formula & space group & case & method & remark & result \\
\hline
SiH2(NEt2)2 adsorbed on a free monolayer of WSe2 & - & coverage 0.66 per nm², intact & HSE06-D3//r²SCAN+rVV10 & not checked against measurements & adsorbate binding energy E$_{b}$ (more negative = stronger binding) -1.02 eV \\
ordered Hf$_{0.5}$Zr$_{0.5}$O$_{2}$ & Pc, No. 7 & defect pair of a Sr dopant on a Hf site and a C dopant on an O site (Sr$_\text{Hf}$–C$_\text{O}$), polar orthorhombic phase, Hf and Zr in alternate (001) planes, charge +1, spin 1/2, on the O site with 2 Hf and 2 Zr at a mean 2.19 Å, about C1 symmetry, nucleus: Zr with 7 O at 2.01 to 2.31 Å, 3.26 Å from the atom with the most spin & PBEsol on HSE06 geometries & this charge is never the stable one; the isotropic part is numerically unsure by about 3 MHz; the isotropic part lacks core polarization & ⁹¹Zr isotropic hyperfine coupling constant -23.7 MHz \\
interstitial Au in amorphous Pd$_{80}$Si$_{20}$ & - & initial guess: largest voids, structure relaxed, mean across sites & DFT-r2SCAN & not checked against measurements; a learned potential made the glass; other atoms move most in some hops & solution energy at the saddle point of the lowest-barrier hop, relative to bulk Au 1.53 eV \\
monoclinic Ga$_{2}$O$_{3}$ & - & defect pair of a N dopant on an O site and a Hf dopant on a Ga site (N$_\text{O}$–Hf$_\text{Ga}$), charge-state-specific ground-state geometry & DFT-HSE06 & the pair may not be bound; its two charges lie on unlike sites or axes; not checked against measurements & (+/0) thermodynamic transition level above the valence band edge 1.70 eV; pressure coefficient of ε(+1/0) − E$_{V}$ 2 meV/GPa; pressure derivative of the (+1/0) level depth below the conduction-band minimum 44 meV/GPa \\
reaction NiCp(NO)(g) + SiH4(g) → NiSi(s) + 4/5 CpH(g) + CO(g) + 3/5 H2(g) + NH3(g) & - & - & optB88-vdW//rev-vdW-DF2 & this method missed its lab check, putting depositions too far uphill & electronic contribution to the reaction energy -2.75 eV; thermodynamic driving force as ΔG of reaction at 200 °C, each gas at 1 bar -3.58 eV; thermodynamic driving force as ΔG of reaction at 300 °C, each gas at 1 bar -3.78 eV; thermodynamic driving force as ΔG of reaction at 400 °C, each gas at 1 bar -3.97 eV \\
α-quartz GeO$_{2}$ & - & defect pair of a Si dopant on a Ge site and a Hf dopant on a Ge site (Si$_\text{Ge}$–Hf$_\text{Ge}$), charge +1, spin 1/2, about C1 symmetry, nucleus: Ge with 4 O at 1.73 to 1.74 Å, 4.4 Å from the atom with the most spin & PBEsol on HSE06 geometries & HSE06, which gave the structure, may spread the hole too far; the isotropic part lacks core polarization & a$_{iso}$(⁷³Ge) 2.20 MHz; anisotropic ⁷³Ge hyperfine coupling constant b (A∥ = a + 2b) -0.03 MHz \\
reaction Rh(CH2CHCHCH2)(Cp)* + O* → Rh(cyclo[CCHCHCHCH])(CH2CHCHCH2)* + OH* on Rh(111) precovered with 10.2 O per nm² & - & lateral cell area: 1.57 nm² & optB88-vdW//rev-vdW-DF2 & the same calculation in rev-vdW-DF2 missed its lab check on clean surfaces' barriers; the barrier may be too high, as the path starts above the reactants' lowest state; the clean surface's cell may differ in width; it binds differently on the clean surface & ΔΔE_TS (covered − clean, each vs. gas phase) 2.36 eV \\
amorphous 4:1:1 indium-gallium-zinc oxide & - & O atom (bonded to 2 In and 2 Zn; to 2 In and 1 Zn without the defect; 3.62 Å from the defect) at an O vacancy with one H 4.2 Å away (charge -1; as H on metal; the missing O was bonded to 1 In and 2 Ga; the metals nearest to the vacant site are Zn at 1.7 Å, In at 1.8 Å, In at 2.3 Å, In at 2.4 Å and Ga at 3.5 Å) & LAK on r²SCAN geometries & such values missed their lab check; a learned potential made the glass; metals trap two of the electrons, and in HSE06 such forms are almost never as stable as charge +1 & C_Q(¹⁷O) 3.68 MHz \\
amorphous 1:2:1 indium-gallium-zinc oxide & - & In atom (bonded to 4 O; 2.56 Å from the defect) at interstitial H (charge +1; as a hydroxyl; nearest metals Ga at 2.4 Å, Ga at 2.5 Å, In at 2.6 Å, Ga at 2.7 Å and In at 3.0 Å) & LAK on r²SCAN geometries & such values missed their lab check, which had only other elements; a learned potential made the glass & ¹¹⁵In NQCC (C_Q) -282 MHz \\
WC & P-6m2 & Ir on C's site, rich limits set by the pure elements or spontaneous vacancies, ignoring other compounds & RPBE on r²SCAN geometries & not checked against measurements & solution energy of Ir under W-rich conditions, relative to bulk Ir 7.35 eV; solution energy of Ir under C-rich conditions, relative to bulk Ir 7.76 eV \\
gas-phase oxygen transfer Rh(hfac)(CO) + N2O → RhO(hfac)(CO) + N2 & - & hfac: hexafluoroacetylacetonate & ωB97X-D3(BJ) & - & Hirshfeld partial charge on the Rh atom of the first reactant 0.31 e; N–O interatomic distance for the bond undergoing reaction in the second reactant 1.18 Å; Mayer bond order in reactant 2 of the N–O bond involved in the reaction 1.74; Hirshfeld charge of the reacting N atom in the second reactant 0.22 e \\
OH-terminated amorphous InGaZnO$_{4}$ (6.9 OH nm⁻²) & - & surface O atom (bonded to Ga and In, and to Ga of the adsorbate; 0.4 Å below the adsorbate-free surface's top heavy atom; one of 2 alike) beside the adsorbed product of the step O-H* + O-GaEt2* → (O)2GaEt* + C2H6 (earlier: GaEt3 binds at O-H and loses Et as C2H6), at a coverage of 0.86/nm² & r²SCAN ΔSCF on r²SCAN+rVV10 geometries & its lab check passed, but had no case like this; one small patch, and a learned potential made the glass; the surface is metastable, as it has a lower form; the product may have lower forms & O 1s BE (vs. E$_{vac}$ of the adsorbate-free surface, one-point calibration to experiment) 535.21 eV; XPS chemical shift of O 1s from the substrate component 0.66 eV; O 1s XPS shift due to initial-state effects, measured from the substrate's own peak 0.29 eV; final-state relaxation term in BE(O 1s) − BE(substrate O 1s) 0.37 eV \\
gaseous SnMe3(CF3) & - & name: trimethyl(trifluoromethyl)tin & G0W0@ωB97X-D3(BJ)//ωB97X-D3(BJ) & - & IE of occupied level 1, numbered from the top with degenerate levels merged 10.7 eV \\
reaction Co(acac)3* → Co(acac)2* + acac* on Co/Si-terminated CoSi2(110) & - & acac: acetylacetonate & RPBE//rev-vdW-DF2 & this method puts whole depositions too far uphill & reaction energy for separately adsorbed reactants and products -1.95 eV \\
pristine Mo(110) & - & band of the symmetric C-H stretch of CH3 bonded to Si (one mode per cell) at the reacting site after the step SiMe3(NMe2) → SiMe3* + NMe2*, A$_{cell}$ = 1.1 nm² & DFT-PBEsol & not checked against measurements; the product may have lower forms & absolute IR intensity A per cell (E-field perpendicular to the surface) 6.8 km/mol \\
SrZrO$_{3}$ (perovskite, 8 f.u.) with Sc-for-Zr substitution (×1) and interstitial H (×1) & - & zero-stress geometry in P1, lowest-energy atomic arrangement found, axes chosen so that a$_{pc}$ ≤ b$_{pc}$ ≤ c$_{pc}$ & PBEsol on r²SCAN+rVV10 geometries & not checked against measurements & mean Born dynamical charge of strontium in the a direction 2.51 e; ⟨Z*$_{bb}$⟩ of Sr 2.49 e; average Born effective charge of Sr along the c axis 2.46 e; mean Born dynamical charge of zirconium in the a direction 5.86 e; ⟨Z*$_{bb}$⟩ of Zr 5.89 e; average Born effective charge of Zr along the c axis 5.77 e \\
In-substituted polar orthorhombic HfO$_{2}$ with In on 6.25% of cation sites and 1.56% of the O sites vacant to compensate it & - & Hf$_{30}$In$_{2}$O$_{63}$ SQS (one configuration), (001) film strained biaxially by -2%, collective polarization reversal with role reversal of polar and spacer layers & HSE06 on r²SCAN+rVV10 geometries & not checked against measurements & energy barrier for polarization reversal 64.6 meV per formula unit \\
hydroxylated wurtzite ZnO(10-10) slab with surface densities of 3.0 terminal OH, 3.0 bridging OH and 3.0 H$_{2}$O per nm² & - & C atom (in C6H18N3Zr; bonded to 3 H and N; one of 6 alike) of the adsorbed product of the step O-H* + Zr(NMe2)4 → O-Zr(NMe2)3* + HNMe2, at a coverage of 0.75/nm² & PBEsol ΔSCF on r²SCAN+rVV10 geometries & not checked against measurements; the product may have lower forms & C 1s chemical shift relative to C bonded to 3 H and N in gaseous tetrakis(dimethylamido)zirconium, averaged over 8 such atoms -0.99 eV \\
low-cristobalite SiO$_{2}$(101) (single-silanol coverage: 4.9 nm⁻²) & - & band of the B-O stretch of O bonded to B and Hf (mixed with the B-O stretch of O bonded to B and Si; one mode per cell) at the reacting site after the step B-O-H* + Hf(NMe2)4 → B-O-Hf(NMe2)3* + HNMe2 (earlier: BCl3 binds at O-H and loses Cl as HCl, then H2O replaces the grafted group's Cl with OH, releasing HCl (twice)), A$_{cell}$ = 1.6 nm² & rev-vdW-DF2 & not checked against measurements; the product may have lower forms & absolute IR intensity A per cell (E-field perpendicular to the surface) 180 km/mol \\
cubic AlSb & F-43m, No. 216 & aluminum recoil atom, E$_{PKA}$ = 11.9 eV, one run, T = 0 K, 144 atoms, CN = 4 (Sb), initial velocity ≈3° off [110] and 38° off the PKA→bonded neighbor vector, impact parameter b = 0.2 Å to Al 4.4 Å ahead & r²SCAN molecular dynamics & - & number of aluminum vacancies remaining 0.00; number of antimony vacancies remaining 0.00; total number of atoms left in interstitial, off-lattice or antisite positions 2; number of replacement atoms (excluding antisites) 1; final PKA displacement 4.3 Å \\
wurtzite AlN & P63mc & Ca on Al's site next to Hf on Al's site, charge 0 & DFT-r2SCAN & such values missed their lab check & N 1s E$_{B}$(defective) − E$_{B}$(pristine) in the initial-state picture for an atom 1.3 Å from the defect centre -0.23 eV; N 1s E$_{B}$(defective) − E$_{B}$(pristine) in the initial-state picture for an atom 2.1 Å from the defect centre 0.44 eV; initial-state N 1s core-level binding-energy shift relative to the perfect crystal, averaged over 2 atoms 2.7 Å from the defect center -0.98 eV; N 1s E$_{B}$(defective) − E$_{B}$(pristine) in the initial-state picture for an atom 3.1 Å from the defect centre 0.29 eV; N 1s E$_{B}$(defective) − E$_{B}$(pristine) in the initial-state picture for an atom 3.2 Å from the defect centre 0.29 eV; N 1s E$_{B}$(defective) − E$_{B}$(pristine) in the initial-state picture for an atom 3.7 Å from the defect centre -0.78 eV \\
amorphous Ga-Zn oxide (Ga:Zn = 5:1) & - & O atom (neighbours Ga at 1.79 Å (which has 4 O), Ga at 1.93 Å (5 O), Zn at 2.00 Å (4 O)), defect-free, quenched sample 8, 1 eV broadening, energy scale calibrated to ZnO's measured peak & r²SCAN with a full core hole & such values missed their lab check; a learned potential made the glass & oxygen K-edge photoabsorption onset (defined by σ reaching 0.25 Mb) 532.27 eV; normalized first moment of the O K-edge XAS spectrum over 528–548 eV 538.52 eV; location of the 1st of 4 maxima in the O K-edge absorption cross-section 534.5 eV; photon energy of O K-edge absorption peak 2 of 4 536.7 eV; energy of the 3rd of 4 peaks in the O K-edge XAS spectrum 539.2 eV; oxygen K-edge absorption peak energy (4th of 4 peaks) 541.3 eV \\
surface reaction iPr-amd(ads) + HCOOH(ads) → HiPr-amd(ads) + HCOO(ads) on Co(0001) & - & HiPr-amd: N,N'-diisopropylacetamidine, iPr-amd: N,N'-diisopropylacetamidinate & harmonic transition-state theory on RPBE//rev-vdW-DF2 & - & log10(k$_{f}$/s⁻¹) at 200 °C, per site at unit coverages 5.5; log10(k$_{f}$/s⁻¹) at 300 °C, per site at unit coverages 6.6; log10(k$_{f}$/s⁻¹) at 400 °C, per site at unit coverages 7.4; log10(k$_{rev}$/s⁻¹) at 300 °C, per site at unit coverages 7.9 \\
Al2Sc & Fd-3m & free-standing 2.4 nm thick (111) film, 21 atomic layers, both faces Al-terminated and cut 1.64 Å above the next Sc layer, 300 K, current along [1-21] & DFT-r2SCAN & not checked against measurements & ballistic electrical conductance per unit width with a rigid -0.2 eV shift of the Fermi level 15.2 G₀/nm; ballistic electrical conductance per unit width with a rigid -0.1 eV shift of the Fermi level 14.9 G₀/nm; ballistic electrical conductance per unit width with a rigid +0.1 eV shift of the Fermi level 10.8 G₀/nm; ballistic electrical conductance per unit width with a rigid +0.2 eV shift of the Fermi level 10.6 G₀/nm \\
SiH$_{2}$Cl adsorbed on the C$_{6}$H$_{6}$-precovered, Si-terminated C54-TiSi$_{2}$(111) surface (1.7 C$_{6}$H$_{6}$/nm²) & - & lateral cell area: 1.82 nm² & rev-vdW-DF2 & - & minimum bond length from adsorbed-species silicon to surface titanium 2.65 Å; minimum Si-Si bond length between adsorbate and surface 2.83 Å; internal Si-H bond length of the adsorbate 1.51 Å; internal Si-Cl bond length of the adsorbate 2.17 Å \\
reaction ZrCp2Cl2* + AlCl2* → ZrCp2Cl* + AlCl3* on Al-terminated D023-ZrAl3(110) & - & - & RPBE//rev-vdW-DF2 & a lower minimum lies just before the saddle & E$_{TS}$ − E$_{IS}$, with the reactants adsorbed separately as the initial state 0.32 eV \\
Ru(0001) surface with a monolayer of hydrogen adsorbed at fcc hollow sites & - & C atom (bonded to 3 H and N) of intact adsorbed MeNH2, at a coverage of 0.99/nm² & RPBE ΔSCF on r²SCAN+rVV10 geometries & its lab check passed, but had no case like this & C 1s binding energy (referenced to the Fermi level, calibrated to one measured line) 285.92 eV \\
a-In-Zn-O (cation ratio In:Zn = 1:1) & - & In atom (bonded to 6 O; 3.84 Å from the defect) at an O vacancy with one H 2.0 Å away (charge -1; as H on metal; the missing O was bonded to 3 In and 1 Zn; the metals nearest to the vacant site are Zn at 1.5 Å, In at 2.0 Å, In at 2.3 Å, In at 2.8 Å and In at 3.0 Å) & LAK on r²SCAN geometries & such values missed their lab check, which had only other elements; a learned potential made the glass; it may ionize in a larger cell; metals trap two of the electrons, and in HSE06 such forms are almost never as stable as charge +1 & ¹¹⁵In NQCC (C_Q) 239 MHz \\
bimolecular gas-phase exchange ZrHF$_{3}$ + SiH$_{4}$ → ZrH$_{2}$F$_{2}$ + SiH$_{3}$F & - & - & ωB97X-D3(BJ) & - & Zr-H bond length in the first product (bond formed by the reaction) 1.85 Å; Mayer bond order of the new Zr-H bond in the first product 0.96; Hirshfeld partial charge on the Zr atom of the first product 0.87 e; Si-F distance (new bond, second product) 1.61 Å; Mayer bond order of the new Si-F bond in the second product 1.06; Hirshfeld (stockholder) charge on the second product's Si atom 0.43 e \\
cubic Sc2O3 & Ia-3 & Zr on Sc's site next to Zr on Sc's site, in its lowest form at each charge & DFT-HSE06 & not checked against measurements & change in defect formation energy at -1.5% volumetric strain under hydrostatic deformation, charge state 0 102 meV; change in defect formation energy at +1.5% volumetric strain under hydrostatic deformation, charge state 0 -98 meV; E$_{f}$(ε) − E$_{f}$(0) for charge state q = 0, biaxial strain ε = -2% in the (001) plane, most favorable orientation 147 meV; E$_{f}$(ε) − E$_{f}$(0) for charge state q = 0, biaxial strain ε = +2% in the (001) plane, most favorable orientation -150 meV; strain-induced shift in formation energy for the lowest-energy defect orientation, uniaxial stress along [110], -1% strain, q = 0 14 meV; strain-induced shift in formation energy for the lowest-energy defect orientation, uniaxial stress along [110], +1% strain, q = 0 -49 meV \\
reaction HCOOH* + F* → HCOO* + HF* on the Ir(100) surface & - & - & rev-vdW-DF2 & - & length of the breaking O-H bond in the transition state 1.21 Å; H-F separation at the saddle point for the nascent bond 1.17 Å; TS imaginary mode frequency with a frozen slab (absolute value) 425 cm-1; net Bader charge on the adsorbate in the activated complex -1.00 e; zero-point energy correction to the forward activation energy -0.11 eV \\
In_Si substitutional defect near the amorphous SiO$_{2}$–amorphous InGaZnO$_{4}$ interface, model 2 & - & site in the amorphous SiO$_{2}$ film, 0.3 Å off interface 1, CN = 4 (O) & DFT-HSE06 & one site in one model; includes a wider rearrangement of the stack; involves a charge at which the stack's own anions bond to each other; not converged with the cell's size; this method missed its lab check; includes rebonding & ΔQ (+1/0) 14.2 amu^½ Å \\